Simulation summary

Task: estimate the r2SCAN+rVV10 result for antipolar orthorhombic (Pbca) HfO2 with Al on 12.5% of the cation sites and compensating vacancies on 3.12% of the O sites (clamped to the polar phase's (001) plane at 0% biaxial strain, in its own lowest orientation, one quasi-random Hf28Al4O62 cell) (remark: not checked against measurements; a more distorted form of the stress-free polar phase is lower).
Answer: energy relative to the polar orthorhombic Pca2_1 film 5.4 meV per formula unit

Task: estimate the PBEsol result for monoclinic (P21/c) Hf0.5Zr0.5O2 with Sr on 3.12% of the cation sites and compensating vacancies on 1.56% of the O sites (clamped to the polar phase's (001) plane at 0% biaxial strain, in its own lowest orientation, one quasi-random Zr16Hf15SrO63 cell) (remark: not checked against measurements).
Answer: energy relative to the polar orthorhombic Pca2_1 film -36.3 meV per formula unit

Q: What does r2SCAN+rVV10 give for antipolar orthorhombic (Pbca) ZrO2 with Er on 6.25% of the cation sites and compensating vacancies on 1.56% of the O sites (clamped to the polar phase's (001) plane at 0% biaxial strain, in its own lowest orientation, one quasi-random Zr30Er2O63 cell) (remark: not checked against measurements)?
A: The energy relative to the polar orthorhombic Pca2_1 film is -7.7 meV per formula unit.

Task: estimate the r2SCAN+rVV10 result for vacancy-compensated Sr-doped Pca2₁ HfO₂, Sr on 6.25% of cation sites and vacancies on 3.12% of O sites (film constrained in plane to the (001) net of the polar phase, biaxially strained by -2%, own lowest-energy orientation, alloy modeled by one Hf₃₀Sr₂O₆₂ SQS) (remark: not checked against measurements).
Answer: energy relative to the polar orthorhombic Pca2_1 film -24.0 meV per formula unit

Q: What does LDA give for antipolar orthorhombic (Pbca) HfO2 with N on 3.12% of the anion sites and compensating vacancies on 1.56% of the O sites (clamped to the polar phase's (111) plane at +2% biaxial strain, in its own lowest orientation, Hf32O61N2 cell) (remark: not checked against measurements)?
A: The energy relative to the polar orthorhombic Pca2_1 film is -11.8 meV per formula unit.

Task: estimate the HSE06 on r2SCAN+rVV10 geometries result for P42/nmc tetragonal Hf₀.₅Zr₀.₅O₂, Mg on 6.25% of cation sites, compensating O vacancies on 3.12% of O sites (film constrained in plane to the (111) net of the polar phase, biaxially strained by +2%, own lowest-energy orientation, alloy modeled by one Hf₁₅Zr₁₅Mg₂O₆₂ SQS) (remark: the same calculation in r2SCAN+rVV10 missed its lab check; the tetragonal cell is distorted, and is tetragonal only on average).
Answer: energy relative to the polar orthorhombic Pca2_1 film -7.0 meV per formula unit

Q: What does LDA give for monoclinic (P21/c) Hf0.5Zr0.5O2 with N on 3.12% of the anion sites and compensating vacancies on 1.56% of the O sites (clamped to the polar phase's (001) plane at -2% biaxial strain, in its own lowest orientation, one quasi-random Hf16Zr16O61N2 cell) (remark: not checked against measurements)?
A: The energy relative to the polar orthorhombic Pca2_1 film is -38.8 meV per formula unit.

Task: estimate the LDA result for vacancy-compensated Sc-doped Pca2₁ HfO₂, Sc on 6.25% of cation sites and vacancies on 1.56% of O sites (film constrained in plane to the (111) net of the polar phase, biaxially strained by +2%, own lowest-energy orientation, alloy modeled by one Hf₃₀Sc₂O₆₃ SQS) (remark: not checked against measurements).
Answer: energy relative to the polar orthorhombic Pca2_1 film 0.0 meV per formula unit

Q: What does PBEsol give for antipolar Pbca-ZrO₂ with 6.25% of the host cations replaced by tin (film constrained in plane to the (001) net of the polar phase, biaxially strained by 0%, own lowest-energy orientation, alloy modeled by one Zr₃₀Sn₂O₆₄ SQS) (remark: not checked against measurements)?
A: The energy relative to the polar orthorhombic Pca2_1 film is -8.8 meV per formula unit.

Task: estimate the PBEsol result for antipolar orthorhombic (Pbca) HfO2 with La on 6.25% of the cation sites and compensating vacancies on 1.56% of the O sites (clamped to the polar phase's (111) plane at +1% biaxial strain, in its own lowest orientation, one quasi-random Hf30La2O63 cell) (remark: not checked against measurements).
Answer: energy relative to the polar orthorhombic Pca2_1 film -9.6 meV per formula unit

Q: What does PBEsol give for P42/nmc tetragonal HfO₂, Ca on 6.25% of cation sites, compensating O vacancies on 3.12% of O sites (film constrained in plane to the (001) net of the polar phase, biaxially strained by -2%, own lowest-energy orientation, alloy modeled by one Hf₃₀Ca₂O₆₂ SQS) (remark: the same calculation in r2SCAN+rVV10 missed its lab check; the tetragonal cell is distorted, and is tetragonal only on average)?
A: The energy relative to the polar orthorhombic Pca2_1 film is -7.6 meV per formula unit.

Task: estimate the r2SCAN result for Pbcn-phase Hf₀.₅Zr₀.₅O₂ (film constrained in plane to the (101) net of the polar phase, biaxially strained by +3%, own lowest-energy orientation, alloy modeled by one Hf₁₆Zr₁₆O₆₄ SQS) (remark: not checked against measurements).
Answer: energy relative to the polar orthorhombic Pca2_1 film -12.7 meV per formula unit

Task: estimate the LDA result for P42/nmc tetragonal Hf₀.₅Zr₀.₅O₂, Sr on 6.25% of cation sites, compensating O vacancies on 3.12% of O sites (film constrained in plane to the (111) net of the polar phase, biaxially strained by +2%, own lowest-energy orientation, alloy modeled by one Hf₁₅Zr₁₅Sr₂O₆₂ SQS) (remark: the same calculation in r2SCAN+rVV10 missed its lab check; the tetragonal cell is distorted, and is tetragonal only on average).
Answer: energy relative to the polar orthorhombic Pca2_1 film -31.7 meV per formula unit

Q: What does r2SCAN+rVV10 give for monoclinic P21/c ZrO₂ with 3.12% anion-site N doping and 1.56% of O sites vacant for charge compensation (in its most stable orientation for a coherent match to the (001) plane of the polar polymorph under 0% biaxial strain, Zr₃₂O₆₁N₂ supercell) (remark: not checked against measurements)?
A: The energy relative to the polar orthorhombic Pca2_1 film is -35.1 meV per formula unit.

Task: estimate the LDA result for vacancy-compensated Gd-doped Pca2₁ HfO₂, Gd on 6.25% of cation sites and vacancies on 1.56% of O sites (film constrained in plane to the (001) net of the polar phase, biaxially strained by +3%, own lowest-energy orientation, alloy modeled by one Hf₃₀Gd₂O₆₃ SQS) (remark: not checked against measurements).
Answer: energy relative to the polar orthorhombic Pca2_1 film -24.9 meV per formula unit

Task: estimate the r2SCAN result for P42/nmc tetragonal Hf₀.₅Zr₀.₅O₂, Ba on 3.12% of cation sites, compensating O vacancies on 1.56% of O sites (film constrained in plane to the (111) net of the polar phase, biaxially strained by -2%, own lowest-energy orientation, alloy modeled by one Zr₁₆Hf₁₅BaO₆₃ SQS) (remark: the same calculation in r2SCAN+rVV10 missed its lab check; the tetragonal cell is distorted, and is tetragonal only on average).
Answer: energy relative to the polar orthorhombic Pca2_1 film 12.7 meV per formula unit

Task: estimate the r2SCAN+rVV10 result for P42/nmc tetragonal ZrO₂, Nd on 6.25% of cation sites, compensating O vacancies on 1.56% of O sites (film constrained in plane to the (111) net of the polar phase, biaxially strained by +2%, own lowest-energy orientation, alloy modeled by one Zr₃₀Nd₂O₆₃ SQS) (remark: this method missed its lab check; the tetragonal cell is distorted, and is tetragonal only on average).
Answer: energy relative to the polar orthorhombic Pca2_1 film -11.4 meV per formula unit

Task: estimate the HSE06 on r2SCAN+rVV10 geometries result for O-deficient antipolar orthorhombic (Pbca) ZrO₂ with 3.12% of the O sites vacant, uncompensated (in its most stable orientation for a coherent match to the (111) plane of the polar polymorph under 0% biaxial strain, Zr₃₂O₆₂ supercell) (remark: not checked against measurements).
Answer: energy relative to the polar orthorhombic Pca2_1 film -9.2 meV per formula unit

Task: estimate the r2SCAN+rVV10 result for magnesium-doped ZrO₂, antipolar orthorhombic phase (Pbca), 6.25% of cation sites doped, 3.12% of oxygen sites vacant as compensation (film constrained in plane to the (001) net of the polar phase, biaxially strained by +2%, own lowest-energy orientation, alloy modeled by one Zr₃₀Mg₂O₆₂ SQS) (remark: not checked against measurements).
Answer: energy relative to the polar orthorhombic Pca2_1 film -17.0 meV per formula unit